First-principles data

1. C14H16N2O8Zn (P-1), (120)-oriented surface, terminated by HO over H: r2SCAN+rVV10 E − E_VBM of occupied surface states 0.11 eV, scalar surface stress ½ Tr f (positive if tensile) 0.1 N/m
2. BiOS (I4/mmm), (112)-oriented surface, terminated by Bi over S: r2SCAN+rVV10 E − E_VBM of occupied surface states 0.10 eV, scalar surface stress ½ Tr f (positive if tensile) -0.8 N/m
3. ytterbium tantalate (P2/c), (11-1)-oriented surface, terminated by O over 2 O: DFT (r2SCAN) E − E_VBM of occupied surface states 0.11 eV, scalar surface stress ½ Tr f (positive if tensile) 2.7 N/m
4. MgNiO3 (R-3), (01-12) surface, ending in O over O and Mg: r2SCAN+U E − E_VBM of occupied surface states 0.41 eV, energy of the lowest unoccupied surface state below the CBM 0.33 eV, scalar surface stress ½ Tr f (positive if tensile) 0.5 N/m
5. magnesium scandium selenide spinel, (110)-oriented surface, terminated by half a layer of Se over half a layer of Sc, half a layer of Se and MgScSe2: DFT (r2SCAN) E − E_VBM of occupied surface states 0.22 eV, scalar surface stress ½ Tr f (positive if tensile) -0.1 N/m
6. calcite-type GaBO3 (R-3c), (10-11) surface, ending in half a plane of BO over O: DFT (r2SCAN) E − E_VBM of occupied surface states 0.38 eV, energy of the lowest unoccupied surface state below the CBM 0.40 eV, scalar surface stress ½ Tr f (positive if tensile) 0.2 N/m
7. KCrV2O7 (P2/c), (210) surface, ending in O over O and O: r2SCAN+U E − E_VBM of occupied surface states 0.44 eV, scalar surface stress ½ Tr f (positive if tensile) 0.8 N/m
8. Sr2YInS5 (Cmc21), (010) surface, ending in S over In: DFT (r2SCAN) E − E_VBM of occupied surface states 0.54 eV, scalar surface stress ½ Tr f (positive if tensile) 0.3 N/m
9. barium monofluorophosphate (P2_1/c), (10-1)-oriented surface, terminated by OF over F: DFT (r2SCAN) E − E_VBM of occupied surface states 0.21 eV, energy of the lowest unoccupied surface state below the CBM 0.21 eV, scalar surface stress ½ Tr f (positive if tensile) 0.6 N/m
10. MgZnO2 (R-3m), (11-20) surface, ending in MgZnO2 over MgZnO2: DFT (r2SCAN) E − E_VBM of occupied surface states 0.66 eV, energy of the lowest unoccupied surface state below the CBM 0.93 eV, scalar surface stress ½ Tr f (positive if tensile) 1.7 N/m
11. Sr3ScCrO6 (R-3c), (10-11)-oriented surface, terminated by half a layer of Cr over O: r2SCAN+U E − E_VBM of occupied surface states 0.18 eV, energy of the lowest unoccupied surface state below the CBM 1.81 eV, scalar surface stress ½ Tr f (positive if tensile) -0.2 N/m
12. Ca2HfSnN4 (P2/m), (31-1)-oriented surface, terminated by N (out of Ca2HfSnN4) over Ca2HfSnN3 (out of Ca2HfSnN4) and Ca2HfSnN4: DFT (r2SCAN) E − E_VBM of occupied surface states 0.93 eV, energy of the lowest unoccupied surface state below the CBM 0.19 eV, scalar surface stress ½ Tr f (positive if tensile) -1.2 N/m
13. Fe4O5 (Cmcm), (130) surface, ending in half a plane of FeO over FeO, O, Fe, O, FeO and FeO: r2SCAN+U E − E_VBM of occupied surface states 0.22 eV, energy of the lowest unoccupied surface state below the CBM 0.15 eV, scalar surface stress ½ Tr f (positive if tensile) 2.4 N/m
14. Al4Cr2O9 (P-3c1), (01-11)-oriented surface, terminated by half a layer of O over Al, half a layer of O and O: r2SCAN+U E − E_VBM of occupied surface states 0.92 eV, energy of the lowest unoccupied surface state below the CBM 1.57 eV, scalar surface stress ½ Tr f (positive if tensile) 0.0 N/m
15. BaLaBi2S6 (P2_1/c), (011)-oriented surface, terminated by S over S and Bi: r2SCAN+rVV10 E − E_VBM of occupied surface states 0.34 eV, energy of the lowest unoccupied surface state below the CBM 0.38 eV, scalar surface stress ½ Tr f (positive if tensile) -0.4 N/m
16. yttrium oxysulfate (C2/c), (20-1)-oriented surface, terminated by 2 O over O: DFT (r2SCAN) E − E_VBM of occupied surface states 0.34 eV, energy of the lowest unoccupied surface state below the CBM 0.21 eV, scalar surface stress ½ Tr f (positive if tensile) 2.6 N/m
17. Ba3(BO3)As (P6_3/mmc), (10-13)-oriented surface, terminated by half a layer of As over BaO3: DFT (r2SCAN) E − E_VBM of occupied surface states 0.42 eV, energy of the lowest unoccupied surface state below the CBM 0.99 eV, scalar surface stress ½ Tr f (positive if tensile) 0.0 N/m
18. Y3ScO6 (R-3), (21-34) surface, ending in YO over YO and O: DFT (r2SCAN) E − E_VBM of occupied surface states 0.81 eV, energy of the lowest unoccupied surface state below the CBM 1.27 eV, scalar surface stress ½ Tr f (positive if tensile) 0.1 N/m
19. AgCoPtO4 (Imma), (110)-oriented surface, terminated by half a layer of Ag over O: r2SCAN+U E − E_VBM of occupied surface states 0.30 eV, energy of the lowest unoccupied surface state below the CBM 0.54 eV, scalar surface stress ½ Tr f (positive if tensile) 0.5 N/m
20. Cr2XeF10 (P-1), (001)-oriented surface, terminated by F over CrF, F, F, Xe and F: r2SCAN+U+rVV10 E − E_VBM of occupied surface states 0.17 eV, scalar surface stress ½ Tr f (positive if tensile) 0.3 N/m
21. SrV4O9 (P4/n), (100)-oriented surface, terminated by O over VO: r2SCAN+U E − E_VBM of occupied surface states 0.48 eV, energy of the lowest unoccupied surface state below the CBM 0.17 eV, scalar surface stress ½ Tr f (positive if tensile) 0.3 N/m
22. RbNdW2O8 (C2/c), (001)-oriented surface, terminated by O over O and O: DFT (r2SCAN) (remark: 4f levels left out) E − E_VBM of occupied surface states 0.40 eV, scalar surface stress ½ Tr f (positive if tensile) 1.7 N/m
23. K4MgW3O12 (P-1), (010)-oriented surface, terminated by O over K: DFT (r2SCAN) E − E_VBM of occupied surface states 0.26 eV, scalar surface stress ½ Tr f (positive if tensile) 0.1 N/m
24. Sr2RhF7 (P21/c), (102) surface, ending in F over 4 F and SrRh: DFT (r2SCAN) E − E_VBM of occupied surface states 0.50 eV, scalar surface stress ½ Tr f (positive if tensile) 1.2 N/m